Simulation summary

Lu2PBi (P4/nmm) by DFT-PBEsol (remark: without LO-TO splitting) => top zone-centre optical mode 331 cm^-1
triclinic C₁₂H₄N₂O₂ (P-1, #2) by rVV10 (remark: without LO-TO splitting) => top zone-centre optical mode 3219 cm^-1
AgHf2N3 (P-3m1) by PET-OMAD-S+D3(BJ) (machine-learned potential) (remark: without LO-TO splitting) => top zone-centre optical mode 637 cm^-1
orthorhombic Ti₆CrCo₅ (Cmmm, #65) by DFT-PBEsol (remark: without LO-TO splitting) => top zone-centre optical mode 338 cm^-1